DFT results

Calculations on Lu_Ir in arsenopyrite-type IrN2 (1 out of 12) with HSE06 yield a calculated largest gap near E_F of 0.447 eV and a calculated gap between the highest occupied and lowest unoccupied levels of 0.447 eV.
With r²SCAN+D3(BJ), we obtain for a 2D sheet of rhombohedral NbPo2H (R3m, rhombohedral) (1 ML) a ΔH_f of -0.25 eV atom⁻¹.